Computed values

DFT (PBEsol) gives Cr substituting for Rh at the Σ3 (111)[1-10] symmetric tilt grain boundary in CsCl-type RhAl (one solute atom per 0.61 nm²) (remark: not checked against measurements; the fracture surfaces are metastable) a Rice-Wang ΔW<sub>sep</sub> per solute, most favorable free-surface site on either side of the fracture (< 0 embrittling) of -0.77 eV.